DFT results

We ran DFT (PBEsol) on a (100) slab of LaY2In (space group I-4m2, #119) (thickness t = 7.1 Å) and found that its DOS within ~0.2 eV of E_F is 1.621 states/eV per atom.
When the (001) surface of CrB-type YSi (space group Cmcm) (17.1 Å film) is calculated with HSE06 hybrid DFT, the DOS within ~0.2 eV of E_F is 0.428 states/eV per atom.
We ran DFT (PBEsol) on CuGaSeTe (space group I2_12_12_1, #24) and found that its V/N is 24.2 Å³/atom.
When the (100) surface of LaPdCuSn2 (space group P4/nmm) (6.7 Å film) is calculated with HISS, the vacuum work function is 4.04 eV.
We ran r²SCAN+rVV10 on a (110) slab of Co3CuAl2 (space group P4mm, #99) (thickness t = 3.9 Å) (remark: doubtful) and found that its DOS spin polarization near E_F is -15.28 %.
When the (001) surface of Mn2CuAs2O8 (space group P-1) (12.3 Å film) is calculated with HSE12, the total magnetic moment per atom is 0.85 μB per atom.
We ran PET-MAD-S 1.6 (machine-learned potential) on a (100) slab of YRh2As2 (space group P4/nmm, #129) (thickness t = 4.2 Å) and found that its surface energy is 0.94 J/m².
When a substitutional Ge impurity at the Al site (site 6 of 8) in ordered AlAs0.125Sb0.875 (space group P3m1, #156) (1-in-32 replacement) is calculated with DFT (PBEsol) (remark: doubtful: the moment doesn't fit the electron count, so bands are partly filled on this k-mesh), the total spin magnetic moment of the cell is 0.556 μ_B and the largest atomic spin magnetic moment is 0.070 μ_B.
We ran r2SCAN meta-GGA on the neutral O interstitial in Ba2CaAu3Sn4 (space group P-4m2, #115) (calculated in a cell of 30 atoms) and found that its DOS within ~0.4 eV of E_F is 0.424 states/eV per atom.
We ran DFT (PBEsol) on neutral Ca on the Zn site in Ca2Ni2Zn (space group Immm, #71) (calculated in a cell of 40 atoms) and found that its DOS within ~0.4 eV of E_F is 0.521 states/eV per atom.
We ran HSE06 hybrid DFT on a substitutional Se impurity at the Te site (5-fold site) in Ge2SbTe4 (space group P-1, #2) (1-in-20 replacement) and found that its energy of substitution is -0.13 eV.
We ran HISS on the (110) surface of ZrRuSb (space group F-43m) (11.1 Å film) (remark: doubtful: it includes the strain energy of another functional's geometry) and found that its surface energy is 1.43 J/m².
We ran PBEsol+SOC on the (110) surface of GdPd2In (space group Fm-3m) (4.8 Å film) and found that its vacuum work function is 3.17 eV.
We ran DFT (PBEsol) on FeSi-type RuGe and found that its formation energy per atom is -0.33 eV per atom.
When a (101) slab of Ca2Rh (space group I4/mcm, #140) (thickness t = 4.6 Å) is calculated with r2SCAN meta-GGA, the DOS within ~0.2 eV of E_F is 0.597 states/eV per atom.
Experiment gives undoped As2SSe2 (amorphous) an optical gap of 1.62 eV (298 K, glass; edge at 15% transmission, 0.178 cm thick (absorption about 8 cm-1), optical transmission). When Te substituting for Se (3-fold site) in As2SSe2 (space group C2/m) (1 in 12) is calculated with GW (G0W0@r²SCAN), the calculated largest energy gap near the Fermi level is 1.015 eV and the calculated E_LUMO − E_HOMO is 1.015 eV.
We ran r2SCAN meta-GGA on a (110) slab of MgTiIrGa (space group F-43m, #216) (thickness t = 19.7 Å) and found that its calculated E_gap is 0.00 eV.
When RbPt2Se3 (space group R-3m, #166) is calculated with PET-OMat-S+D3(BJ) (machine-learned potential), the formation energy per atom is -0.58 eV per atom.
When a neutral missing Al atom in MnIr3Al2 (space group P4/mmm, #123) (supercell size: 24 atoms, reference: pure elements) is calculated with r2SCAN meta-GGA, the formation enthalpy is 3.89 eV.
When a (100) slab of Ag2InBS4 (space group I-4, #82) (thickness t = 13.9 Å) is calculated with r2SCAN meta-GGA, the surface energy is 0.69 J/m².
When Ba2Ta2O7 (space group C2/m) is calculated with MACE-MPA-0 (machine-learned potential), the V/N is 21.1 Å³/atom.
When a substitutional Na impurity at the Ga site in D019 Fe3Ga (1-in-6 replacement) is calculated with HSE12, the DOS within ~0.4 eV of E_F is 0.300 states/eV per atom, the DOS spin polarization near E_F is -22.53 %, the total spin magnetic moment of the cell is 53.51 μ_B and the largest atomic spin magnetic moment is 3.207 μ_B.
When an atomically thin sheet of HfZr2Se3Te3 (space group Cm, #8) (N = 2 layers) is calculated with r²SCAN+SOC, the calculated E_gap is 0.00 eV.
When a (010) slab of ordered Cd0.8Hg0.2S0.8Se0.2 (space group Imm2, #44) (thickness t = 4.2 Å) is calculated with PBEsol+D3(BJ), the conduction band minimum below the vacuum level is 3.60 eV.
We ran HSE06 hybrid DFT on the (010) surface of Mg2CdS2Se (space group Cmc21) (7.1 Å film) and found that its calculated minimum direct band gap is 3.500 eV.
When a substitutional Ti impurity at the Sc site in ScRh3C (space group Pm-3m, #221) (1-in-8 replacement) is calculated with r²SCAN+D3(BJ)-ATM, the calculated E_LUMO − E_HOMO is 0.000 eV.
We ran DFT-LDA on In3Ga3Se5Te (space group P3m1, #156) and found that its calculated E_LUMO − E_HOMO is 0.189 eV.
We ran r2SCAN meta-GGA on a substitutional Ag impurity at the Ir site in IrPd3Al4 (space group R3, #146) (1-in-4 replacement) and found that its energy of substitution is 1.33 eV.
When I substituting for Se (next to 1 Ba, 3 Sn and 2 Sr) in BaSrSn2Se4 (space group P2/m) (1 in 16) is calculated with DFT (PBEsol), the unit-cell parameter a is 7.813 angstrom, the b lattice parameter is 4.430 angstrom, the c-axis lattice parameter is 7.486 angstrom, the average distance from the dopant site to its 6 nearest neighbors is 3.345 angstrom and the relative change in volume per atom is 2.417 %.
When Au substituting for Ti in Ti2Rh (space group I4/mmm) (1 in 18) is calculated with HSE06 hybrid DFT, the DOS within ~0.4 eV of E_F is 0.405 states/eV per atom.
We ran r2SCAN meta-GGA on a (100) slab of Ag2CuPS4 (space group I-4, #82) (thickness t = 11.1 Å) and found that its ionization energy is 5.89 eV.
We ran PBEsol+DMFT on Nb4Pt4S15Br (space group P3m1, #156) and found that its maximum PM-phase persistent d-shell moment is 0.311 μ_B and its maximum equal-time d-shell moment is 1.686 μ_B.